DFT results

CaNbNi10 (#47) | r²SCAN | states at the Fermi level per eV per atom of its element (Ca 3d) 0.15 | states at the Fermi level per eV per atom of its element (Nb 4d) 0.94 | states at the Fermi level per eV per atom of its element (Ni 3d) 0.73
Cs3Ag2PuBr9 (#164) | r²SCAN+U | states at the Fermi level per eV per atom of its element (Ag 4d) 0.56 | states at the Fermi level per eV per atom of its element (Pu 6d) 0.039 | states at the Fermi level per eV per atom of its element (Pu 5f) 1.73 | states at the Fermi level per eV per atom of its element (Br 4p) 0.26
Hf3Zr3RhBi2 (#189) | r²SCAN | states at the Fermi level per eV per atom of its element (Hf 5d) 0.69 | states at the Fermi level per eV per atom of its element (Zr 4d) 0.82 | states at the Fermi level per eV per atom of its element (Rh 4d) 0.33 | states at the Fermi level per eV per atom of its element (Bi 6s) 0.006 | states at the Fermi level per eV per atom of its element (Bi 6p) 0.043
LiHfAu (#129) | r²SCAN | states at the Fermi level per eV per atom of its element (Hf 5d) 0.79 | states at the Fermi level per eV per atom of its element (Au 5d) 0.056
Y4FeBi (C2/c) | r²SCAN | states at the Fermi level per eV per atom of its element (Y 4d) 0.48 | states at the Fermi level per eV per atom of its element (Fe 3d) 0.39 | states at the Fermi level per eV per atom of its element (Bi 6s) 0.011 | states at the Fermi level per eV per atom of its element (Bi 6p) 0.082
Sr3Mg7Ge4 (C2/m) | r²SCAN | states at the Fermi level per eV per atom of its element (Sr 4d) 0.35 | states at the Fermi level per eV per atom of its element (Ge 4s) 0.022 | states at the Fermi level per eV per atom of its element (Ge 4p) 0.37
Hf6RhIn2 (#189) | r²SCAN | states at the Fermi level per eV per atom of its element (Hf 5d) 1.13 | states at the Fermi level per eV per atom of its element (Rh 4d) 0.34 | states at the Fermi level per eV per atom of its element (In 5s) 0.020 | states at the Fermi level per eV per atom of its element (In 5p) 0.22
Ag2GaCl6 (#15) | r²SCAN+rVV10 | states at the Fermi level per eV per atom of its element (Ag 4d) 0.64 | states at the Fermi level per eV per atom of its element (Ga 4s) 0.002 | states at the Fermi level per eV per atom of its element (Ga 4p) 0.007 | states at the Fermi level per eV per atom of its element (Cl 3p) 0.30
CoNi5 (#187) | r²SCAN | states at the Fermi level per eV per atom of its element (Co 3d) 0.78 | states at the Fermi level per eV per atom of its element (Ni 3d) 1.19
Eu3Cu2Zn2P4 (#164) | r²SCAN | states at the Fermi level per eV per atom of its element (Eu 5d) 0.20 | states at the Fermi level per eV per atom of its element (Eu 4f) 0.62 | states at the Fermi level per eV per atom of its element (Cu 3d) 0.032 | states at the Fermi level per eV per atom of its element (Zn 3d) 0.003 | states at the Fermi level per eV per atom of its element (P 3p) 0.059
CaPd4Al8 (#139) | r²SCAN | states at the Fermi level per eV per atom of its element (Ca 3d) 0.36 | states at the Fermi level per eV per atom of its element (Pd 4d) 0.16 | states at the Fermi level per eV per atom of its element (Al 3p) 0.22
ScNbCo (#12) | r²SCAN | states at the Fermi level per eV per atom of its element (Sc 3d) 0.62 | states at the Fermi level per eV per atom of its element (Nb 4d) 0.73 | states at the Fermi level per eV per atom of its element (Co 3d) 0.48